formula & space group & system & expt. & theory & result \\
\hline
UPt(101) slab & No. 63 & - & - & r²SCAN & surface energy 1.20 J/m2 \\
Hf4MnN2 & Cmcm & - & - & r²SCAN & density 12.84 g/cm³; energy above competing phases 62 meV/atom; cohesive energy 6.60 eV/atom; states at Fermi level 0.39 per eV per atom \\
Rb16CoFe15F48 & Fmmm & - & - & r²SCAN+U & bulk modulus 73 GPa \\
In2Te5O13 & No. 2 & - & - & r²SCAN+rVV10 & shear modulus 32 GPa; Young's modulus 80 GPa \\
Pb5Zr2Ti3O15 (PZT 40/60) & No. 25 & Ag_i & - & the study of a defect (r²SCAN, against HSE06's band edges) & defect's formation energy in mid-gap, under the growth that favours it 2.18 eV; interstitial's formation energy in mid-gap, from its element 2.18 eV \\
CaTm2Te4 & No. 10 & - & CaTm2Te4 (rhombohedral): density 6.27 g/cm³ & r²SCAN+rVV10 & density 6.31 g/cm³; energy above competing phases 13 meV/atom \\
trirutile Ta2VO6(110) slab & - & - & - & r²SCAN & surface energy 1.15 J/m2 \\
Hf2GeP & P63/mmc & - & - & r²SCAN & density 10.03 g/cm³; energy above competing phases 22 meV/atom; cohesive energy 6.04 eV/atom; states at Fermi level 0.54 per eV per atom \\
CrAu7 & No. 225 & - & - & r²SCAN & magnetic moment 0.56 μB/atom \\
Zr3Co4Ge4 & No. 71 & - & - & r²SCAN & density 8.04 g/cm³; energy above competing phases -2 meV/atom; cohesive energy 5.27 eV/atom; states at Fermi level 0.62 per eV per atom \\
B20 PtAl & No. 198 & face: (2 0 1) & - & r²SCAN & surface energy of the lowest termination of (201) 1.79 J/m² \\
ZnIn2Te4 (zinc indium telluride) & No. 82 & - & - & r²SCAN & bulk modulus 28 GPa \\
defect chalcopyrite zinc aluminum selenide & - & - & bulk modulus 43.7 GPa (defect chalcopyrite, second-order Birch-Murnaghan fit, high-pressure X-ray diffraction) & r²SCAN+rVV10 & bulk modulus 47 GPa \\
Cu2InAlSe2S2 & No. 1 & - & - & r²SCANh & computed band gap 1.64 eV \\
Co4GeO8 & No. 216 & - & - & r²SCAN & formation energy -1.37 eV/atom \\
ScVSi & No. 129 & no spin & - & r²SCAN+rVV10 & formation energy -0.68 eV/atom \\
AgCd2InSe4 & I-42m & - & - & HSE & magnetic moment 0.00 μB/atom \\
LaNiCuSi2 & I-4m2 & - & - & r²SCAN & formation energy -0.69 eV/atom \\
AlNbCl8 & Cmcm & - & - & r²SCAN+rVV10 & volume 26.6 Å³/atom \\
CuTiPS5 & No. 2 & - & - & HSE06+D3 & magnetic moment 0.00 μB/atom \\
NdMn3V4O12 & Im-3 & - & - & r²SCAN & formation energy -2.63 eV/atom \\
La2SnTe(10-14) slab & No. 166 & - & - & r²SCAN+rVV10 & work function 3.68 eV \\
Ag8In8Te7Se8Br & C2 & - & - & HSEsol & formation energy -0.42 eV/atom \\
Mg28HgCd2ZnO32 & No. 139 & - & - & DD-RSH-CAM with spin-orbit coupling & computed band gap 5.74 eV \\